Calculated properties

Calculations on Ir at the coincidence interface of Cu(111) with bcc Ta(110) (substituting on the most compressed Cu site, one solute atom per 0.78 nm², matched at 14:10 surface cells, rotated by 10.2°, Ta strained by 3.1% and -2.7%) with r2SCAN (remark: not checked against measurements; an idealized interface, with no sites tried inside the Ta) yield a segregation energy from substitutional solution in bulk copper (negative when the solute is bound) of 0.11 eV. Calculations on Ca at the coincidence interface of Cu(111) with N-terminated TiN(111) (one solute atom per 0.66 nm², matched at 4:3 surface cells, rotated by 30°, TiN strained by -2.4% and -2.4%) with PBEsol (remark: not checked against measurements; an idealized interface, with no sites tried inside the TiN; may depend strongly on the coverage; the two sides sheared, so it depends on the coverage) yield a solute binding energy at the most stable site relative to a substitutional site in bulk Cu, negative if bound of -1.89 eV. Calculations on Nb at the Σ5 symmetric tilt grain boundary on the (210) plane with [001] tilt axis in fcc Cu (Cu substitutional site, 1.7 Å off the boundary plane, 1 solute/0.86 nm²) with r2SCAN (remark: this method missed its lab check) yield a segregation energy from substitutional solution in bulk copper (negative when the solute is bound) of -0.67 eV. Calculations on As solute atom at a CSL interface of Cu(111) and Ru(0001) (Γ = 1/0.72 atoms/nm², 13:12 interface supercell, twisted by 16.1°, Ru lattice strained -2.7% and -2.7%) with PBEsol (remark: not checked against measurements; an idealized interface, with no sites tried inside the Ru) yield a solute binding energy at the most stable site relative to a substitutional site in bulk Cu, negative if bound of -0.43 eV. With r2SCAN, we obtain for magnesium at the coincidence-lattice interface of copper (111) with the tantalum-terminated (0001) face of WC-type TaN (most stable interstitial site that displaces no host atom, one solute atom per 0.66 nm², matched at 4:3 surface cells, rotated by 30°, TaN strained by -0.6% and -0.6%) (remark: not checked against measurements; an idealized interface, with no sites tried inside the TaN) a segregation energy from substitutional solution in bulk copper (negative when the solute is bound) of 1.24 eV. Calculations on In at the coincidence interface of Cu(111) with Ti(0001) (substituting on the most open Cu site, one solute atom per 0.66 nm², matched at 4:3 surface cells, rotated by 30°, Ti strained by -0.6% and -0.6%) with r2SCAN (remark: not checked against measurements; an idealized interface, with no sites tried inside the Ti) yield a segregation energy from substitutional solution in bulk copper (negative when the solute is bound) of -0.11 eV. With r2SCAN, we obtain for Y at the coincidence interface of Cu(111) with Ta-terminated trigonal Ta2N(0001) (substituting for Cu 3.3 Å from the interface plane, one solute atom per 0.72 nm², matched at 13:9 surface cells, rotated by 13.9°, Ta2N strained by -1.2% and -1.2%) (remark: not checked against measurements; an idealized interface, with no sites tried inside the Ta2N) a segregation energy from substitutional solution in bulk copper (negative when the solute is bound) of 0.15 eV. With r2SCAN+rVV10, we obtain for Pt solute at the Cu(111)∥BLG coincidence-lattice interface (solute coverage of one atom per 0.66 nm², surface unit cells matched 12:13, relative rotation 16.1°, -1.5% and -1.5% strain on graphene) (remark: not checked against measurements; an idealized interface, with no sites tried inside the graphene) a solute binding energy at the most stable site relative to a substitutional site in bulk Cu, negative if bound of -0.19 eV. With r2SCAN, we obtain for Y at the coincidence interface of Cu(111) with Al-terminated α-Al2O3(0001) (most stable interstitial site, one solute atom per 0.72 nm², matched at 13:4 surface cells, rotated by 13.9°, Al2O3 strained by -4.2% and -4.2%) (remark: not checked against measurements; an idealized interface, with no sites tried inside the Al2O3; the cell's two interfaces act on each other across the thin layer; a lower, rearranged form isn't counted) a segregation energy from substitutional solution in bulk copper (negative when the solute is bound) of -1.98 eV. With r2SCAN, we obtain for In segregated to the coincidence interface between Cu(111) and C-terminated 3C-SiC(-1-1-1) (solute substitution for Cu at a distance of 0.9 Å from the interface plane, one solute per 0.72 nm², 13:9 surface-cell coincidence, 13.9° rotation, strain on SiC -1.4% and -1.4%) (remark: not checked against measurements; an idealized interface, with no sites tried inside the SiC) a segregation energy from substitutional solution in bulk copper (negative when the solute is bound) of 0.02 eV.